Calculated properties

the gas-phase dissociative ionization e⁻ + SiH3(OPh) → SiH2(OPh) + H⁺ + 2 e⁻ was studied in B2GP-PLYP-D3(BJ)//ωB97X-D3(BJ) (remark: not checked against measurements), where its thermochemical threshold energy at 0 K equals 17.43 eV.
Within r2SCAN-D4//ωB97X-D3(BJ), the gas-phase dissociative ionization e⁻ + TeMe(vinyl) → Te(vinyl)⁺ + CH3 + 2 e⁻ (remark: not checked against measurements) is found to have a thermochemical threshold energy at 0 K of 10.22 eV.
Within ωB97M-V//ωB97X-D3(BJ), the gas-phase dissociative ionization e⁻ + AlH3(PH3) → AlH2(PH3)⁺ + H + 2 e⁻ (remark: not checked against measurements) is found to have a thermochemical threshold energy at 0 K of 9.46 eV.
Within ωB97M-V//ωB97X-D3(BJ), the gas-phase dissociative electron attachment e⁻ + WF5(NEtMe) → WF4(NEtMe)⁻ + F (remark: not checked against measurements) is found to have a thermochemical threshold energy at 0 K of 2.85 eV.
the gas-phase ion-pair formation e⁻ + BMeCl2 → BMeCl⁺ + Cl⁻ + e⁻ was studied in PBE0-D3(BJ)//ωB97X-D3(BJ) (remark: not checked against measurements), where its thermochemical threshold energy at 0 K equals 8.38 eV.
the gas-phase dissociative electron attachment e⁻ + Sn(OH)(dmamp) → Sn(OH)⁻ + dmamp (dmamp: 1-dimethylamino-2-methyl-2-propoxo) was studied in B2GP-PLYP-D3(BJ)//ωB97X-D3(BJ) (remark: not checked against measurements), where its thermochemical threshold energy at 0 K equals 3.63 eV.
the gas-phase reaction e + ZnF(NH2) → Zn(NH2) + F⁺ + 2e was studied in r2SCAN-D4//ωB97X-D3(BJ) (remark: not checked against measurements), where its thermochemical threshold energy at 0 K equals 22.86 eV.
the dipolar dissociation (DD) channel e⁻ + CFI2 → F⁻ + [CI2]⁺ + e⁻ (gas phase) was studied in PBE0-D3(BJ)//ωB97X-D3(BJ) (remark: not checked against measurements), where its thermochemical threshold energy at 0 K equals 9.22 eV.
Within B2GP-PLYP-D3(BJ)//ωB97X-D3(BJ), the gas-phase dissociative electron attachment e⁻ + CrF3 → CrF2⁻ + F (remark: not checked against measurements) is found to have a thermochemical threshold energy at 0 K of 2.91 eV.
Within B2GP-PLYP-D3(BJ)//ωB97X-D3(BJ), the gas-phase dissociative electron attachment e⁻ + ZrCp(NH2) → Zr(NH2) + Cp⁻ (remark: not checked against measurements; a ground state's spin is unsure; spin-contaminated) is found to have a thermochemical threshold energy at 0 K of 2.86 eV.
the ZnCl + rearranged NSi2H6⁺ + 2e⁻ channel in the electron ionization of gas-phase ZnCl(NSi2H6) was studied in r2SCAN-D4//ωB97X-D3(BJ) (remark: not checked against measurements), where its thermochemical threshold energy at 0 K equals 9.66 eV.
the gas-phase reaction e + PtF2 → PtF + F⁺ + 2e was studied in CCSD(T)//ωB97X-D3(BJ) (remark: not checked against measurements), where its thermochemical threshold energy at 0 K equals 21.92 eV.
Within CCSD(T)//ωB97X-D3(BJ), the gas-phase dissociative ionization e⁻ + GaMe2(OSiH3) → GaMe2⁺ + SiH3O + 2 e⁻ (remark: not checked against measurements) is found to have a thermochemical threshold energy at 0 K of 11.03 eV.
Within B2GP-PLYP-D3(BJ)//ωB97X-D3(BJ), the gas-phase DEA reaction RuF2(CO)2 + e⁻ → RuF(CO)2⁻ + F (remark: not checked against measurements; a ground state's spin is unsure) is found to have a thermochemical threshold energy at 0 K of 0.18 eV.
the polar dissociation of an isolated TiF4(CO) molecule to TiF4⁻ and CO⁺ by electron impact was studied in B2GP-PLYP-D3(BJ)//ωB97X-D3(BJ) (remark: not checked against measurements), where its thermochemical threshold energy at 0 K equals 12.55 eV.
the gas-phase dissociative ionization e⁻ + NCl3 → NCl2 + Cl⁺ + 2 e⁻ was studied in ωB97M-V//ωB97X-D3(BJ) (remark: not checked against measurements), where its thermochemical threshold energy at 0 K equals 14.46 eV.
the gas-phase dissociative ionization e⁻ + InH2Me → InH2⁺ + CH3 + 2 e⁻ was studied in PBE0-D3(BJ)//ωB97X-D3(BJ) (remark: not checked against measurements), where its thermochemical threshold energy at 0 K equals 9.34 eV.
Within r2SCAN-D4//ωB97X-D3(BJ), the gas-phase dissociative electron attachment e⁻ + SiMe(NHMe) → Si(NHMe) + CH3⁻ (remark: not checked against measurements) is found to have a thermochemical threshold energy at 0 K of 2.99 eV.
Within B2GP-PLYP-D3(BJ)//ωB97X-D3(BJ), electron-induced dipolar dissociation (DD) of an isolated SnF molecule into Sn⁺ and F⁻ (remark: not checked against measurements) is found to have a thermochemical threshold energy at 0 K of 8.61 eV.
Within B2GP-PLYP-D3(BJ)//ωB97X-D3(BJ), the gas-phase dissociative ionization e⁻ + SnCl2(NCMe) → SnCl(NCMe) + Cl⁺ + 2 e⁻ (NCMe: acetonitrile) (remark: not checked against measurements) is found to have a thermochemical threshold energy at 0 K of 16.93 eV.
dissociative attachment (e + WBr → W⁻ + Br, gas phase) was studied in ωB97M-V//ωB97X-D3(BJ) (remark: not checked against measurements), where its thermochemical threshold energy at 0 K equals 2.52 eV.
the gas-phase reaction e + HCNH → HNC + H⁺ + 2e (parent molecule: iminomethyl radical) was studied in PBE0-D3(BJ)//ωB97X-D3(BJ) (remark: not checked against measurements), where its thermochemical threshold energy at 0 K equals 15.19 eV.
the gas-phase dissociative ionization e⁻ + CH2(SiMe3)2 → (CH3)2SiCH2Si(CH3)3⁺ (rearranged) + CH3 + 2 e⁻ (parent molecule: bis(trimethylsilyl)methane) was studied in PBE0-D3(BJ)//ωB97X-D3(BJ) (remark: not checked against measurements), where its thermochemical threshold energy at 0 K equals 9.42 eV.
Within CCSD(T)//ωB97X-D3(BJ), the gas-phase dissociative ionization e⁻ + Si(OMe)(OEt) → Si(OMe)⁺ + OEt + 2 e⁻ (remark: not checked against measurements; a structure keeps a stray imaginary mode) is found to have a thermochemical threshold energy at 0 K of 11.02 eV.
Within PBE0-D3(BJ)//ωB97X-D3(BJ), the gas-phase ion-pair formation e⁻ + AsHF → AsF⁺ + H⁻ + e⁻ (remark: not checked against measurements) is found to have a thermochemical threshold energy at 0 K of 11.54 eV.
the gas-phase ion-pair formation e⁻ + ZnEtPh → ZnEt⁺ + Ph⁻ + e⁻ was studied in PBE0-D3(BJ)//ωB97X-D3(BJ) (remark: not checked against measurements), where its thermochemical threshold energy at 0 K equals 9.40 eV.
Within r2SCAN-D4//ωB97X-D3(BJ), the gas-phase ion-pair formation e⁻ + GeCl3(OSiMe3) → GeCl3⁻ + OSiMe3⁺ (rearranged) + e⁻ (remark: not checked against measurements) is found to have a thermochemical threshold energy at 0 K of 6.57 eV.
Within PBE0-D3(BJ)//ωB97X-D3(BJ), the gas-phase ion-pair formation e⁻ + InMe2(SiH3) → InMe(SiH3)⁺ + CH3⁻ + e⁻ (remark: not checked against measurements) is found to have a thermochemical threshold energy at 0 K of 8.55 eV.
the gas-phase dissociative electron attachment e⁻ + BCl3(NMe3) → BCl2(NMe3)⁻ (as loosely held pieces) + Cl was studied in B2GP-PLYP-D3(BJ)//ωB97X-D3(BJ) (remark: not checked against measurements), where its thermochemical threshold energy at 0 K equals 4.92 eV.
Within CCSD(T)//ωB97X-D3(BJ), the gas-phase dissociative ionization e⁻ + SnH2(NCMe) → SnH(NCMe) + H⁺ + 2 e⁻ (NCMe: acetonitrile) (remark: not checked against measurements) is found to have a thermochemical threshold energy at 0 K of 16.31 eV.
the gas-phase dissociative electron attachment e⁻ + InH3(PMe3) → InH2(PMe3)⁻ + H was studied in PBE0-D3(BJ)//ωB97X-D3(BJ) (remark: not checked against measurements), where its thermochemical threshold energy at 0 K equals 2.14 eV.
the dipolar dissociation (DD) channel e⁻ + C2HF5 → F⁻ + [CHF2CF2]⁺ + e⁻ (gas phase) (parent molecule: pentafluoroethane) was studied in CCSD(T)//ωB97X-D3(BJ) (remark: not checked against measurements), where its thermochemical threshold energy at 0 K equals 10.95 eV.